ordered In0.5Ga0.5As, Ga PKA, [-0.41 -1 -0.02] kick in CuAu-ordered zinc blende, 144-atom cell, T = 0 K, struck atom bonded to 4 As, 41° from the nearest bond, line passing 1.3 Å from the As atom 4.7 Å ahead by r2SCAN molecular dynamics → peak kinetic energy of any non-PKA atom (6.91 eV recoil) 1.4 eV, peak kinetic energy of any non-PKA atom (8.29 eV recoil) 1.6 eV, peak kinetic energy of any non-PKA atom (9.95 eV recoil) 1.7 eV, peak kinetic energy of any non-PKA atom (11.9 eV recoil) 2.0 eV, peak kinetic energy of any non-PKA atom (14.3 eV recoil) 3.3 eV, peak kinetic energy of any non-PKA atom (17.2 eV recoil) 5.0 eV
hexagonal silicon carbide [P63mc], C PKA, polytype 4H, site: one of the inequivalent positions, coordination: 4 Si, cell: 192 atoms at 0 K, recoil direction: [0.01 0.04 -0.05 1], angle to bonded-neighbor direction: 69°, impact parameter: 0.1 Å to Si lying 3.1 Å ahead by r2SCAN molecular dynamics → peak kinetic energy of any non-PKA atom (35.7 eV recoil) 14.6 eV, peak kinetic energy of any non-PKA atom (42.8 eV recoil) 19.9 eV, peak kinetic energy of any non-PKA atom (51.4 eV recoil) 26.1 eV, peak kinetic energy of any non-PKA atom (61.6 eV recoil) 34.0 eV, peak kinetic energy of any non-PKA atom (67.5 eV recoil) 38.2 eV, peak kinetic energy of any non-PKA atom (74 eV recoil) 43.2 eV
hafnium oxide, Hf PKA, monoclinic baddeleyite, a < b < c, β = 99°, 7-fold coordinated by O, 192-atom cell at 0 K, recoil about 3° off one bond axis, directed away from that neighbour, 16° from the nearest bond direction, 68° from c, path passing 0.6 Å from the O atom 2.1 Å ahead by r2SCAN molecular dynamics → peak kinetic energy of any non-PKA atom (42.8 eV recoil) 6.0 eV, peak kinetic energy of any non-PKA atom (51.4 eV recoil) 7.6 eV, peak kinetic energy of any non-PKA atom (56.3 eV recoil) 8.5 eV, peak kinetic energy of any non-PKA atom (61.6 eV recoil) 9.4 eV
cubic boron nitride [F-43m], B PKA, struck atom bonded to 4 N, 184 atoms per cell, 0 K, momentum transfer along [-1 0.15 0.55], 46° off the direction to a bonded atom, N lying 2.9 Å downrange at a lateral offset of 0.7 Å by r2SCAN molecular dynamics → peak kinetic energy of any non-PKA atom (11.9 eV recoil) 1.3 eV, peak kinetic energy of any non-PKA atom (14.3 eV recoil) 1.2 eV, peak kinetic energy of any non-PKA atom (17.2 eV recoil) 1.8 eV, peak kinetic energy of any non-PKA atom (20.6 eV recoil) 2.6 eV, peak kinetic energy of any non-PKA atom (24.8 eV recoil) 2.8 eV, peak kinetic energy of any non-PKA atom (29.7 eV recoil) 5.2 eV
InGaZnO4, recoiling O atom, layered, Ga/Zn-ordered structure, axes b < a < c, bonded to 1 Ga and 3 In, 182-atom cell at 0 K, kicked along [1 -0.25 -0.31], 65° from pointing at a bonded neighbour, on a line that passes 0.7 Å from the O atom 4.5 Å ahead by r2SCAN molecular dynamics (remark: may be off, as a trajectory didn't conserve energy well) → peak kinetic energy of any non-PKA atom (13.1 eV recoil) 0.8 eV